Simulation summary

a collision-limit estimate on PBE0-D3(BJ) gives the gas-phase reaction Rh(iPr-amd)(C2H4)2 → Rh(C2H4)2 + iPr-amd (iPr-amd: N,N'-diisopropylacetamidinato) (remark: not checked against measurements) a log10 of an upper bound on the high-pressure rate constant in s⁻¹ (200 °C) of -11.9, a log10 of an upper bound on the high-pressure rate constant in s⁻¹ (300 °C) of -6.2 and a log10 of an upper bound on the high-pressure rate constant in s⁻¹ (400 °C) of -2.2.
a collision-limit estimate on ωB97M(2)//PBE0-D3(BJ) predicts that the gas-phase reaction B(vinyl)Cl2 → BCl2 + vinyl (remark: not checked against measurements) has a log10 of an upper bound on the high-pressure rate constant in s⁻¹ (200 °C) of -35.2, a log10 of an upper bound on the high-pressure rate constant in s⁻¹ (300 °C) of -25.7 and a log10 of an upper bound on the high-pressure rate constant in s⁻¹ (400 °C) of -19.1.
a collision-limit estimate on r2SCAN-D4//PBE0-D3(BJ) predicts that the gas-phase reaction GeCl3(dmp) → GeCl3 + dmp (dmp: 3-dimethylaminopropyl) (remark: not checked against measurements) has a log10 of an upper bound on the high-pressure rate constant in s⁻¹ (200 °C) of -11.9, a log10 of an upper bound on the high-pressure rate constant in s⁻¹ (300 °C) of -6.1 and a log10 of an upper bound on the high-pressure rate constant in s⁻¹ (400 °C) of -2.1.
a collision-limit estimate on PBE0-D3(BJ) predicts that the gas-phase reaction [Ga(SH)3]2 → 2 Ga(SH)3 (remark: not checked against measurements) has a log10 of an upper bound on the high-pressure rate constant in s⁻¹ (200 °C) of 7.5, a log10 of an upper bound on the high-pressure rate constant in s⁻¹ (300 °C) of 9.4 and a log10 of an upper bound on the high-pressure rate constant in s⁻¹ (400 °C) of 10.8.
a collision-limit estimate on CCSD(T)//PBE0-D3(BJ) gives the gas-phase reaction SiCl3(StBu) → SiCl3 + StBu (remark: not checked against measurements) a log10 of an upper bound on the high-pressure rate constant in s⁻¹ (200 °C) of -20.5, a log10 of an upper bound on the high-pressure rate constant in s⁻¹ (300 °C) of -13.5 and a log10 of an upper bound on the high-pressure rate constant in s⁻¹ (400 °C) of -8.5.
a collision-limit estimate on ωB97M(2)//PBE0-D3(BJ) gives the gas-phase reaction BCl2(NEtMe) → BCl2 + NEtMe (remark: not checked against measurements) a log10 of an upper bound on the high-pressure rate constant in s⁻¹ (200 °C) of -38.5, a log10 of an upper bound on the high-pressure rate constant in s⁻¹ (300 °C) of -28.3 and a log10 of an upper bound on the high-pressure rate constant in s⁻¹ (400 °C) of -21.2.
a collision-limit estimate on ωB97M-V//PBE0-D3(BJ) predicts that the gas-phase reaction SnMe3Br → SnMe2Br + Me (remark: not checked against measurements) has a log10 of an upper bound on the high-pressure rate constant in s⁻¹ (200 °C) of -13.2, a log10 of an upper bound on the high-pressure rate constant in s⁻¹ (300 °C) of -7.6 and a log10 of an upper bound on the high-pressure rate constant in s⁻¹ (400 °C) of -3.7.
a collision-limit estimate on PBE0-D3(BJ) gives the gas-phase reaction [GeH2]2 → 2 GeH2 (remark: not checked against measurements) a log10 of an upper bound on the high-pressure rate constant in s⁻¹ (200 °C) of -4.6, a log10 of an upper bound on the high-pressure rate constant in s⁻¹ (300 °C) of -0.9 and a log10 of an upper bound on the high-pressure rate constant in s⁻¹ (400 °C) of 1.7.
a collision-limit estimate on PBE0-D3(BJ) predicts that the gas-phase reaction CuBr → Cu + Br (remark: not checked against measurements) has a log10 of an upper bound on the high-pressure rate constant in s⁻¹ (200 °C) of -19.9, a log10 of an upper bound on the high-pressure rate constant in s⁻¹ (300 °C) of -13.9 and a log10 of an upper bound on the high-pressure rate constant in s⁻¹ (400 °C) of -9.7.
a collision-limit estimate on ωB97M-V//PBE0-D3(BJ) predicts that the gas-phase reaction HfCl3(NH2) → HfCl3 + NH2 (remark: not checked against measurements) has a log10 of an upper bound on the high-pressure rate constant in s⁻¹ (200 °C) of -32.0, a log10 of an upper bound on the high-pressure rate constant in s⁻¹ (300 °C) of -23.5 and a log10 of an upper bound on the high-pressure rate constant in s⁻¹ (400 °C) of -17.5.
a collision-limit estimate on CCSD(T)//PBE0-D3(BJ) predicts that the gas-phase reaction BiH2(OtBu) → BiH2 + OtBu (remark: not checked against measurements) has a log10 of an upper bound on the high-pressure rate constant in s⁻¹ (200 °C) of -7.7, a log10 of an upper bound on the high-pressure rate constant in s⁻¹ (300 °C) of -3.2 and a log10 of an upper bound on the high-pressure rate constant in s⁻¹ (400 °C) of 0.0.
a collision-limit estimate on CCSD(T)//PBE0-D3(BJ) predicts that the gas-phase reaction InCl2(NHiPr) → InCl2 + NHiPr (remark: not checked against measurements) has a log10 of an upper bound on the high-pressure rate constant in s⁻¹ (200 °C) of -10.1, a log10 of an upper bound on the high-pressure rate constant in s⁻¹ (300 °C) of -4.9 and a log10 of an upper bound on the high-pressure rate constant in s⁻¹ (400 °C) of -1.2.
a collision-limit estimate on PBE0-D3(BJ) predicts that the gas-phase reaction Zr(NH2)2(NMe2)2 → Zr(NH2)(NMe2)2 + NH2 (remark: not checked against measurements) has a log10 of an upper bound on the high-pressure rate constant in s⁻¹ (200 °C) of -26.2, a log10 of an upper bound on the high-pressure rate constant in s⁻¹ (300 °C) of -18.6 and a log10 of an upper bound on the high-pressure rate constant in s⁻¹ (400 °C) of -13.3.
a collision-limit estimate on r2SCAN-D4//PBE0-D3(BJ) gives the gas-phase reaction Hf(vinyl)(OMe)3 → Hf(OMe)3 + vinyl (remark: not checked against measurements) a log10 of an upper bound on the high-pressure rate constant in s⁻¹ (200 °C) of -15.9, a log10 of an upper bound on the high-pressure rate constant in s⁻¹ (300 °C) of -9.5 and a log10 of an upper bound on the high-pressure rate constant in s⁻¹ (400 °C) of -5.0.
a collision-limit estimate on ωB97M(2)//PBE0-D3(BJ) predicts that the gas-phase reaction V(NMe2)4 → V(NMe2)3 + NMe2 (remark: not checked against measurements) has a log10 of an upper bound on the high-pressure rate constant in s⁻¹ (200 °C) of -14.1, a log10 of an upper bound on the high-pressure rate constant in s⁻¹ (300 °C) of -8.0 and a log10 of an upper bound on the high-pressure rate constant in s⁻¹ (400 °C) of -3.8.
a collision-limit estimate on ωB97M(2)//PBE0-D3(BJ) gives the gas-phase reaction AlCl2(OEt) → AlCl(OEt) + Cl (remark: not checked against measurements) a log10 of an upper bound on the high-pressure rate constant in s⁻¹ (200 °C) of -36.6, a log10 of an upper bound on the high-pressure rate constant in s⁻¹ (300 °C) of -27.3 and a log10 of an upper bound on the high-pressure rate constant in s⁻¹ (400 °C) of -20.7.
a collision-limit estimate on r2SCAN-D4//PBE0-D3(BJ) gives the gas-phase reaction TaMe3 → TaMe2 + Me (remark: not checked against measurements; a ground state's spin is unsure) a log10 of an upper bound on the high-pressure rate constant in s⁻¹ (200 °C) of -15.6, a log10 of an upper bound on the high-pressure rate constant in s⁻¹ (300 °C) of -9.9 and a log10 of an upper bound on the high-pressure rate constant in s⁻¹ (400 °C) of -5.8.
a collision-limit estimate on CCSD(T)//PBE0-D3(BJ) gives the gas-phase reaction MgCpH → MgCp + H (remark: not checked against measurements) a log10 of an upper bound on the high-pressure rate constant in s⁻¹ (200 °C) of -16.5, a log10 of an upper bound on the high-pressure rate constant in s⁻¹ (300 °C) of -10.8 and a log10 of an upper bound on the high-pressure rate constant in s⁻¹ (400 °C) of -6.8.
a collision-limit estimate on ωB97M-V//PBE0-D3(BJ) predicts that the gas-phase reaction Ti(NHtBu)(NMe2)3 → Ti(NMe2)3 + NHtBu (remark: not checked against measurements; unsure, as CCSD(T) disagrees) has a log10 of an upper bound on the high-pressure rate constant in s⁻¹ (200 °C) of -18.0, a log10 of an upper bound on the high-pressure rate constant in s⁻¹ (300 °C) of -11.4 and a log10 of an upper bound on the high-pressure rate constant in s⁻¹ (400 °C) of -6.7.
a collision-limit estimate on ωB97M(2)//PBE0-D3(BJ) gives the gas-phase reaction Mn(OAc)2 → Mn(OAc) + OAc (remark: not checked against measurements; the functionals disagree widely) a log10 of an upper bound on the high-pressure rate constant in s⁻¹ (200 °C) of -31.6, a log10 of an upper bound on the high-pressure rate constant in s⁻¹ (300 °C) of -22.6 and a log10 of an upper bound on the high-pressure rate constant in s⁻¹ (400 °C) of -16.3.
a collision-limit estimate on r2SCAN-D4//PBE0-D3(BJ) predicts that the gas-phase reaction MoCl5(AsH3) → MoCl5 + AsH3 (remark: not checked against measurements) has a log10 of an upper bound on the high-pressure rate constant in s⁻¹ (200 °C) of 12.6.
a collision-limit estimate on CCSD(T)//PBE0-D3(BJ) gives the gas-phase reaction AlH3(SMe2) → AlH3 + Me2S (remark: not checked against measurements) a log10 of an upper bound on the high-pressure rate constant in s⁻¹ (200 °C) of 7.3, a log10 of an upper bound on the high-pressure rate constant in s⁻¹ (300 °C) of 8.9 and a log10 of an upper bound on the high-pressure rate constant in s⁻¹ (400 °C) of 10.0.
a collision-limit estimate on CCSD(T)//PBE0-D3(BJ) gives the gas-phase reaction W(NtBu)2H2 → W(NtBu)2H + H (remark: not checked against measurements) a log10 of an upper bound on the high-pressure rate constant in s⁻¹ (200 °C) of -20.4, a log10 of an upper bound on the high-pressure rate constant in s⁻¹ (300 °C) of -13.9 and a log10 of an upper bound on the high-pressure rate constant in s⁻¹ (400 °C) of -9.3.
a collision-limit estimate on ωB97M-V//PBE0-D3(BJ) gives the gas-phase reaction Hf(NHtBu)(NMe2)3 → Hf(NMe2)3 + NHtBu (remark: not checked against measurements) a log10 of an upper bound on the high-pressure rate constant in s⁻¹ (200 °C) of -27.4, a log10 of an upper bound on the high-pressure rate constant in s⁻¹ (300 °C) of -19.1 and a log10 of an upper bound on the high-pressure rate constant in s⁻¹ (400 °C) of -13.3.